[RPBE//rev-vdW-DF2] an adlayer of Cp on Si-terminated IrSi(011) (axes b < a < c), 1.57 nm² cell (remark: not checked against measurements): mean formation energy per adsorbate at 0.6 per nm², against CH4(g) and H2(g) = 6.39 eV, mean formation energy per adsorbate at 1.3 per nm², against CH4(g) and H2(g) = 6.38 eV, mean formation energy per adsorbate at 1.9 per nm², against CH4(g) and H2(g) = 6.38 eV, mean formation energy per adsorbate at 2.5 per nm², against CH4(g) and H2(g) = 6.38 eV, mean formation energy per adsorbate at 3.2 per nm², against CH4(g) and H2(g) = 6.53 eV, mean formation energy per adsorbate at 3.8 per nm², against CH4(g) and H2(g) = 6.69 eV
[scalar-relativistic r²SCAN] isolated neutral Na–Y diatomic system, lowest state found, φ defined by V(r) = (Z_1Z_2e²/4πε_0r)φ(r) (remark: not checked against measurements): Coulomb screening factor for atoms 0.5 Å apart = 0.0726, Coulomb screening factor for atoms 0.6 Å apart = 0.0498, Coulomb screening factor for atoms 0.7 Å apart = 0.0339, Coulomb screening factor for atoms 0.8 Å apart = 0.0239, Coulomb screening factor for atoms 0.9 Å apart = 0.0176, Coulomb screening factor for atoms 1 Å apart = 0.0134
[r²SCAN on r²SCAN+rVV10 geometries] bare β-Si3N4(0001), surface N atom (bonded to 3 Si; 1.7 Å below the surface's top heavy atom; N-Si 1.73 Å; one of 3 alike) (remark: the surface is metastable, as it has a lower form): ground-state QTAIM charge of N = -2.29 e, Q_Bader of N (final state, incl. core-hole charge) = -1.71 e
[r²SCAN on PBEsol geometries] Al in Fm-3m, randomly placed Si atoms on Al sites, 2.9 per 100 lattice sites: approximate percentage of the projected density of states at EF on Al atoms = 95 %, approximate percentage of the projected density of states at EF on Si atoms = 5 %
[HSE06-D3(BJ)//r²SCAN+rVV10] amorphous SiO2 with 4.1 OH/nm², (1-ethyl-1,4-cyclohexadiene)(ethylbenzene)ruthenium adsorbed on a full inhibitor layer of acetic acid (bound by AcOH + OH* → C2H3O2* + H2O; 3.4 per nm²), less one molecule per cell,, in-plane cell area 1.45 nm² (remark: not checked against measurements; crowded by its periodic images; one patch of a glass that a learned potential made; the slab has a lower form): adsorption energy for molecular (undissociated) adsorption, negative if favorable = -0.90 eV
[ωB97M-V//ωB97X-D3(BJ)] dissociative electron attachment to gas-phase Nb(O)H3 yielding H⁻ and Nb(O)H2 (remark: not checked against measurements): 0 K thermochemical limit for the reaction = 2.13 eV
[harmonic transition-state theory on optB88-vdW//rev-vdW-DF2] bond scission of adsorbed CCOH that gives CCO* and H* on ruthenium (10-11) (remark: the same calculation in rev-vdW-DF2 missed its lab check on barriers): log10(kf/s⁻¹) at 200 °C = 3.7, log10(kf/s⁻¹) at 300 °C = 5.3, log10(kf/s⁻¹) at 400 °C = 6.5, log10 of the reverse rate constant in s⁻¹ at 300 °C, per site at unit coverages = -2.3
[PBEsol on rescaled r²SCAN geometries] Ir in Fm-3m, free-standing 4.04 nm thick (100) film, 21 atomic layers, 300 K, current along [011] (remark: not checked against measurements; a lower magnetic state may have been missed): ballistic-limit G/W = 89.4 G₀/nm, specific ballistic conductance Gb/A = 1.72 ×10¹⁵ S/m², ballistic conductance per area normalized to the bulk value = 0.842, σ/σ_bulk in the constant relaxation time approximation with τ = τ_bulk = 0.731
[scalar-relativistic PBE0] isolated neutral Li–Nb diatomic system, lowest-energy state found, with respect to the isolated atoms (remark: not checked against measurements): interaction energy at a separation of 0.1 Å = 8466.2 eV, interaction energy at a separation of 0.125 Å = 5850.0 eV, interaction energy at a separation of 0.15 Å = 4231.8 eV, interaction energy at a separation of 0.2 Å = 2460.6 eV, interaction energy at a separation of 0.25 Å = 1593.7 eV, interaction energy at a separation of 0.3 Å = 1101.5 eV
[DFT (r2SCAN)] gallium nitride in P6_3mc, #186, interstitial lithium at an a-type threading edge dislocation (TED), Burgers vector 1/3⟨11-20⟩, line along [0001], glide plane (1-100), core structure: 5/7 ring, one defect per 10.4 Å of line (remark: this method missed its lab check in Si): defect–dislocation interaction energy at defect charge q = +1, with attraction counted as positive = 1.87 eV
[ωB97M(2)//PBE0-D3(BJ)] gas-phase reaction W(NtBu)2(NMe2)2 → W(NtBu)2H(NMe2) + MeN=CH2 (remark: not checked against measurements): molar enthalpy of reaction, Δ_rH_m, at 298 K = 157.5 kJ mol⁻¹
[HSE06 on r²SCAN geometries] a-In-Zn-O (cation ratio In:Zn = 1:2), 48 Zn atoms, non-defective cell, melt-quench realization 2 (remark: such values missed their lab check; a learned potential made the glass): average magnitude of the ⁶⁷Zn quadrupole coupling constant C_Q over all Zn atoms = 22.6 MHz, average magnitude of C_Q(⁶⁷Zn) for the 39 Zn atoms bonded to 4 O = 22.8 MHz, average magnitude of C_Q(⁶⁷Zn) for the 7 Zn atoms bonded to 5 O = 13.7 MHz